| formula | system | functional | remark | smallest bonded Hf–O distance [Å] | longest Hf-O bond distance [Å] | smallest bonded Hf–F distance [Å] | longest Hf-F bond distance [Å] | Hf–O bond length to the adsorbate [Å] |
|---|---|---|---|---|---|---|---|---|
| F-terminated monoclinic HfO2(001) (7.6 bridging F/nm²) | surface Hf atom (bonded to 4 O and 2 F, and to O of the adsorbate; 1.0 Å below the adsorbate-free surface's top heavy atom; one of 2 alike) beside reacted Si(OEt)4 (split into C6H15O3Si (on Hf and O) and C2H5O (on Hf)), coverage 0.95 per nm² | r²SCAN+rVV10 | one of several forms of this termination; the surface is metastable, as it has a lower form; other products may be lower | 1.93 | 2.29 | 2.11 | 2.18 | 2.33 |